| Compound | Theory | Remark | Result |
|---|---|---|---|
| amorphous Al0.48Zr0.31La0.21O1.66 | r2SCAN+rVV10 | a learned potential made the glass | isochoric specific heat capacity from harmonic phonons at 100 K 0.186 J/(g K); isochoric specific heat capacity from harmonic phonons at 150 K 0.292 J/(g K); isochoric specific heat capacity from harmonic phonons at 200 K 0.378 J/(g K); isochoric specific heat capacity from harmonic phonons at 250 K 0.444 J/(g K); isochoric specific heat capacity from harmonic phonons at 300 K 0.493 J/(g K); isochoric specific heat capacity from harmonic phonons at 400 K 0.559 J/(g K) |
| amorphous Ta0.6Zr0.32Si0.08O2.3 | r2SCAN+rVV10 | a learned potential made the glass | isochoric specific heat capacity from harmonic phonons at 500 K 0.407 J/(g K); isochoric specific heat capacity from harmonic phonons at 600 K 0.423 J/(g K) |
| amorphous SiCNH (atomic ratio Si:C:N:H = 30:34:19:17, mass density 2.119 g cm⁻³) | r2SCAN+rVV10 | a learned potential made the glass | isochoric specific heat capacity from harmonic phonons at 100 K 0.216 J/(g K); isochoric specific heat capacity from harmonic phonons at 150 K 0.390 J/(g K); isochoric specific heat capacity from harmonic phonons at 200 K 0.553 J/(g K); isochoric specific heat capacity from harmonic phonons at 250 K 0.698 J/(g K); isochoric specific heat capacity from harmonic phonons at 300 K 0.822 J/(g K); isochoric specific heat capacity from harmonic phonons at 400 K 1.01 J/(g K) |
| amorphous Sn0.64In0.17Si0.1W0.09O2 | r2SCAN+rVV10 | a learned potential made the glass | isochoric specific heat capacity from harmonic phonons at 100 K 0.159 J/(g K); isochoric specific heat capacity from harmonic phonons at 150 K 0.235 J/(g K); isochoric specific heat capacity from harmonic phonons at 200 K 0.295 J/(g K); isochoric specific heat capacity from harmonic phonons at 250 K 0.341 J/(g K); isochoric specific heat capacity from harmonic phonons at 300 K 0.375 J/(g K); isochoric specific heat capacity from harmonic phonons at 400 K 0.421 J/(g K) |
| amorphous Si55La25Ti20 oxide | r2SCAN+rVV10 | a learned potential made the glass | isochoric specific heat capacity from harmonic phonons at 500 K 0.667 J/(g K); isochoric specific heat capacity from harmonic phonons at 600 K 0.701 J/(g K) |
| amorphous Co0.81B0.14W0.05 | r2SCAN | a learned potential made the glass | isochoric specific heat capacity from harmonic phonons at 100 K 0.209 J/(g K); isochoric specific heat capacity from harmonic phonons at 150 K 0.287 J/(g K); isochoric specific heat capacity from harmonic phonons at 200 K 0.332 J/(g K); isochoric specific heat capacity from harmonic phonons at 250 K 0.360 J/(g K); isochoric specific heat capacity from harmonic phonons at 300 K 0.377 J/(g K); isochoric specific heat capacity from harmonic phonons at 400 K 0.397 J/(g K) |
| amorphous silicon-carbon (53 at.% Si and 47 at.% C, mass density 2.259 g cm⁻³) | r2SCAN+rVV10 | a learned potential made the glass | isochoric specific heat capacity from harmonic phonons at 500 K 1.01 J/(g K); isochoric specific heat capacity from harmonic phonons at 600 K 1.06 J/(g K) |
| amorphous Si0.35Sr0.24Ti0.22Al0.19O1.67 | r2SCAN+rVV10 | a learned potential made the glass | isochoric specific heat capacity from harmonic phonons at 100 K 0.250 J/(g K); isochoric specific heat capacity from harmonic phonons at 150 K 0.373 J/(g K); isochoric specific heat capacity from harmonic phonons at 200 K 0.472 J/(g K); isochoric specific heat capacity from harmonic phonons at 250 K 0.551 J/(g K); isochoric specific heat capacity from harmonic phonons at 300 K 0.614 J/(g K); isochoric specific heat capacity from harmonic phonons at 400 K 0.704 J/(g K) |
| amorphous gallium indium tin oxide (In/(Ga+In+Sn) = 0.29, Sn/(Ga+In+Sn) = 0.24) | r2SCAN+rVV10 | a learned potential made the glass | isochoric specific heat capacity from harmonic phonons at 500 K 0.484 J/(g K); isochoric specific heat capacity from harmonic phonons at 600 K 0.500 J/(g K) |
| amorphous Se0.78As0.11Ge0.11 | r2SCAN+rVV10 | a learned potential made the glass | isochoric specific heat capacity from harmonic phonons at 500 K 0.314 J/(g K); isochoric specific heat capacity from harmonic phonons at 600 K 0.316 J/(g K) |
| amorphous Si0.62Ba0.38O1.62 | r2SCAN+rVV10 | a learned potential made the glass | isochoric specific heat capacity from harmonic phonons at 500 K 0.570 J/(g K); isochoric specific heat capacity from harmonic phonons at 600 K 0.599 J/(g K) |
| amorphous tin zinc indium oxide (Zn/(Sn+Zn+In) = 0.4, In/(Sn+Zn+In) = 0.13) | r2SCAN+rVV10 | a learned potential made the glass | isochoric specific heat capacity from harmonic phonons at 100 K 0.180 J/(g K); isochoric specific heat capacity from harmonic phonons at 150 K 0.262 J/(g K); isochoric specific heat capacity from harmonic phonons at 200 K 0.325 J/(g K); isochoric specific heat capacity from harmonic phonons at 250 K 0.371 J/(g K); isochoric specific heat capacity from harmonic phonons at 300 K 0.405 J/(g K); isochoric specific heat capacity from harmonic phonons at 400 K 0.447 J/(g K) |
| amorphous Fe0.78Co0.12B0.1 | r2SCAN | a learned potential made the glass | isochoric specific heat capacity from harmonic phonons at 100 K 0.239 J/(g K); isochoric specific heat capacity from harmonic phonons at 150 K 0.330 J/(g K); isochoric specific heat capacity from harmonic phonons at 200 K 0.381 J/(g K); isochoric specific heat capacity from harmonic phonons at 250 K 0.411 J/(g K); isochoric specific heat capacity from harmonic phonons at 300 K 0.430 J/(g K); isochoric specific heat capacity from harmonic phonons at 400 K 0.451 J/(g K) |
| amorphous Fe71B21Si8 | r2SCAN | a learned potential made the glass | isochoric specific heat capacity from harmonic phonons at 100 K 0.232 J/(g K); isochoric specific heat capacity from harmonic phonons at 150 K 0.338 J/(g K); isochoric specific heat capacity from harmonic phonons at 200 K 0.405 J/(g K); isochoric specific heat capacity from harmonic phonons at 250 K 0.448 J/(g K); isochoric specific heat capacity from harmonic phonons at 300 K 0.477 J/(g K); isochoric specific heat capacity from harmonic phonons at 400 K 0.510 J/(g K) |
| amorphous Al0.46Ba0.38Hf0.16O1.39 | r2SCAN+rVV10 | a learned potential made the glass | isochoric specific heat capacity from harmonic phonons at 100 K 0.179 J/(g K); isochoric specific heat capacity from harmonic phonons at 150 K 0.251 J/(g K); isochoric specific heat capacity from harmonic phonons at 200 K 0.307 J/(g K); isochoric specific heat capacity from harmonic phonons at 250 K 0.351 J/(g K); isochoric specific heat capacity from harmonic phonons at 300 K 0.385 J/(g K); isochoric specific heat capacity from harmonic phonons at 400 K 0.429 J/(g K) |
| amorphous Zr36La26Si26Hf12 oxide | r2SCAN+rVV10 | a learned potential made the glass | isochoric specific heat capacity from harmonic phonons at 100 K 0.173 J/(g K); isochoric specific heat capacity from harmonic phonons at 150 K 0.258 J/(g K); isochoric specific heat capacity from harmonic phonons at 200 K 0.324 J/(g K); isochoric specific heat capacity from harmonic phonons at 250 K 0.374 J/(g K); isochoric specific heat capacity from harmonic phonons at 300 K 0.411 J/(g K); isochoric specific heat capacity from harmonic phonons at 400 K 0.461 J/(g K) |